Computed values

With r²SCAN, we obtain for Ir2Si [P63/mmc] a minimum optical phonon frequency ω_min at the Γ point (imaginary modes negative) of -169.7 cm^-1.
Calculations on a sheet of SbI3 (-1.6% biaxial strain in its plane) with PET-OMat-S (machine-learned potential) yield a minimum optical phonon frequency ω_min at the Γ point (imaginary modes negative) of 27.96 cm^-1.
With MEAM (force field), we obtain for LiMg7 [P-6m2] a minimum optical phonon frequency ω_min at the Γ point (imaginary modes negative) of 106.7 cm^-1.
With MACE-MPA-0 (machine-learned potential), we obtain for a sheet of WTe2 a minimum optical phonon frequency ω_min at the Γ point (imaginary modes negative) of 114.9 cm^-1.
With GGA-PBE, we obtain for ordered Mg0.5Cd0.25Zn0.25Se [Pm, no. 6] (+2% [100] uniaxial strain) a minimum optical phonon frequency ω_min at the Γ point (imaginary modes negative) of 43.09 cm^-1.
With PET-OMAD-S (machine-learned potential), we obtain for SnPb7Pt2 [Cm, no. 8] a minimum optical phonon frequency ω_min at the Γ point (imaginary modes negative) of 37.81 cm^-1.
With SevenNet-0 (machine-learned potential), we obtain for Li3InO2 [R-3m, no. 166] (remark: doubtful: it relaxed to a cell whose proportions differ from the given one's by over 8%) a minimum optical phonon frequency ω_min at the Γ point (imaginary modes negative) of 29.84 cm^-1.
With r²SCAN, we obtain for ordered Sc0.5In0.5N [P4/mmm, no. 123] a minimum optical phonon frequency ω_min at the Γ point (imaginary modes negative) of 159.8 cm^-1.
Calculations on LaNaAsI [P4/mmm, no. 123] with GGA-PBE yield a minimum optical phonon frequency ω_min at the Γ point (imaginary modes negative) of 21.42 cm^-1.
Calculations on CdI2-type HfSe2 (+1.5% (0001) biaxial strain) with SevenNet-0+D3(BJ) (machine-learned potential) yield a minimum optical phonon frequency ω_min at the Γ point (imaginary modes negative) of 96.50 cm^-1.
Calculations on VTi2HfSi4 [Pmmm, no. 47] with GGA-PBE yield a minimum optical phonon frequency ω_min at the Γ point (imaginary modes negative) of -34.59 cm^-1.
With MACE-MPA-0 (machine-learned potential), we obtain for CuSbSe2O8 [Pm, no. 6] a minimum optical phonon frequency ω_min at the Γ point (imaginary modes negative) of 55.67 cm^-1.
In experiments on ZnS (phase not stated), the electronic permittivity is 5.13 (square of refractive index) and the refractive index is 2.35 (visible to near-IR). In experiments on ZnS (wurtzite, P63mc), the size of the birefringence is 0.02. With GGA-PBEsol, we obtain for 8H-ZnS a minimum optical phonon frequency ω_min at the Γ point (imaginary modes negative) of 28.54 cm^-1, an average high-frequency dielectric constant of 6.047, a directionally averaged long-wavelength refractive index of 2.459 and a Δn (ne − no) of 0.006.
Calculations on WSnO5 [I4mm, no. 107] with SevenNet-l3i5 (machine-learned potential) yield a minimum optical phonon frequency ω_min at the Γ point (imaginary modes negative) of -133.9 cm^-1.
Calculations on TiOSe [F-43m, no. 216] (cell parameters taken from ZrOSe) with GGA-PBE yield a minimum optical phonon frequency ω_min at the Γ point (imaginary modes negative) of -204.9 cm^-1.
With PET-OMAD-S+D3(BJ) (machine-learned potential), we obtain for WMoS4 [P-6m2] (+2% uniaxial strain along [11-20], other dimensions held) a minimum optical phonon frequency ω_min at the Γ point (imaginary modes negative) of 34.43 cm^-1.
Calculations on GePbCSn [P3m1, no. 156] with MACE-MPA-0 (machine-learned potential) yield a minimum optical phonon frequency ω_min at the Γ point (imaginary modes negative) of 33.89 cm^-1.
Calculations on Sr2HfSnO6 [C2/m] with SevenNet-0+D3(BJ) (machine-learned potential) yield a minimum optical phonon frequency ω_min at the Γ point (imaginary modes negative) of 66.87 cm^-1.
With GGA-PBEsol, we obtain for ordered Cd0.5Zn0.5S [P-4m2, no. 115] (pressurized to 1.5 GPa) a minimum optical phonon frequency ω_min at the Γ point (imaginary modes negative) of 59.52 cm^-1, an average high-frequency dielectric constant of 6.247 and a directionally averaged long-wavelength refractive index of 2.499.
With GGA-PBEsol, we obtain for CuPt-ordered GaInAs2 [R3m] a minimum optical phonon frequency ω_min at the Γ point (imaginary modes negative) of 46.15 cm^-1.
With vdW-DF-cx, we obtain for ordered Ga0.5In0.5As0.5Sb0.5 [R3m, no. 160] a minimum optical phonon frequency ω_min at the Γ point (imaginary modes negative) of 39.97 cm^-1.
Calculations on MoRu [P-6m2] (+0.8% biaxial strain in the (0001) plane) with PET-MAD-S 1.6 (machine-learned potential) yield a minimum optical phonon frequency ω_min at the Γ point (imaginary modes negative) of 120.4 cm^-1.
Calculations on ordered ZnS0.25Se0.5Te0.25 [P3m1, no. 156] with PET-OMat-S (machine-learned potential) yield a minimum optical phonon frequency ω_min at the Γ point (imaginary modes negative) of 34.67 cm^-1.
Calculations on CaGaGeH [P3m1] (-1% biaxial strain in the (0001) plane) with LDA yield a minimum optical phonon frequency ω_min at the Γ point (imaginary modes negative) of 158.4 cm^-1.
With GGA-PBEsol, we obtain for K3LaI6 [Fm-3m] a minimum optical phonon frequency ω_min at the Γ point (imaginary modes negative) of -50.52 cm^-1.
Calculations on InGaSeTe [R3m] (-1.5% biaxial strain in the (0001) plane) with PBE+D3(BJ) yield a minimum optical phonon frequency ω_min at the Γ point (imaginary modes negative) of 41.45 cm^-1.
Calculations on a sheet of Bi2Se2Te (in-plane εxx = εyy = -1%) with GGA-PBE yield a minimum optical phonon frequency ω_min at the Γ point (imaginary modes negative) of 38.93 cm^-1.
Calculations on ordered Sn0.25Si0.75C [P-43m, no. 215] (+0.5% [111] uniaxial strain) with GGA-PBEsol yield a minimum optical phonon frequency ω_min at the Γ point (imaginary modes negative) of 217.2 cm^-1.
Calculations on FeCoLuO4 [R3m, no. 160] with PET-OMat-S (machine-learned potential) yield a minimum optical phonon frequency ω_min at the Γ point (imaginary modes negative) of 84.22 cm^-1.
With PET-MAD-S 1.6 (machine-learned potential), we obtain for PdPtRb4C4 [P-3m1, no. 164] (+3% (0001) biaxial strain) a minimum optical phonon frequency ω_min at the Γ point (imaginary modes negative) of 34.14 cm^-1.
Calculations on YScN2 [P4/mmm] with GGA-PBEsol yield a minimum optical phonon frequency ω_min at the Γ point (imaginary modes negative) of -157.2 cm^-1.
Calculations on MnNiS2 [R-3m] with MACE-MPA-0 (machine-learned potential) yield a minimum optical phonon frequency ω_min at the Γ point (imaginary modes negative) of 24.18 cm^-1.